r2SCAN run on VCuGa2 (P4/mmm) finished: net magnetic moment μ = 0.00 μ_B/atom
r2SCAN run on hexagonal Ti3OsGa5 (P-62m) finished: net magnetic moment μ = 0.00 μ_B/atom
PBE run on tetragonal LiScHf2Ge2 (P-4m2) finished: net magnetic moment μ = 0.00 μ_B/atom
r2SCAN run on orthorhombic SrLa3Ga6 (Amm2) finished: net magnetic moment μ = 0.00 μ_B/atom
r2SCAN run on rhombohedral Ba2Pd3Tl (R-3m) finished: net magnetic moment μ = 0.00 μ_B/atom
r2SCAN run on monoclinic NaNO2 (P21/c) finished: net magnetic moment μ = 0.00 μ_B/atom
r2SCAN run on orthorhombic Mn4Fe5Ga2Ge3 (Cmmm) finished: net magnetic moment μ = 0.00 μ_B/atom
PBE run on tetragonal Ti2Ir (I4/mmm) finished: net magnetic moment μ = 0.00 μ_B/atom
r2SCAN+rVV10 run on tetragonal ZrPdAu (I4mm) finished: net magnetic moment μ = 0.00 μ_B/atom
r2SCAN+rVV10 run on rhombohedral PtTe (R-3m) finished: net magnetic moment μ = 0.00 μ_B/atom
r2SCAN+rVV10 run on NiSi2 (Fm-3m) finished: net magnetic moment μ = 0.00 μ_B/atom
r2SCAN+rVV10 run on tetragonal Cd3S2F2 (P42/nmc) finished: net magnetic moment μ = 0.00 μ_B/atom